DFT results

| Compound | Symmetry | Case | Theory | Cubic forces at classical thermal displacements percent of harmonic | Four phonon percent of heat carrying phonons scattering | Tunnelling percent of conductivity |
|---|---|---|---|---|---|---|
| RbNaPb2As2 | P3m1 | at 300 K | r²SCAN+rVV10 | 21 | 17 | 5 |